Formula & System & Functional & Remark & Quadrupole coupling C_Q of ¹⁷O [MHz] & Field-gradient asymmetry η \\
\hline
reduced-density amorphous InGaZnO4 (ρ = 5.24 g cm⁻³) & O atom (bonded to 1 In and 3 Zn; 3.22 Å from the defect) at interstitial H (charge +1; as a hydroxyl; nearest metals In at 2.6 Å, In at 2.7 Å, In at 2.7 Å, Zn at 2.7 Å and Zn at 3.6 Å) & r²SCAN & such values missed their lab check; a learned potential made the glass; the sign means little, as η is near 1 & 1.29 & 0.94 \\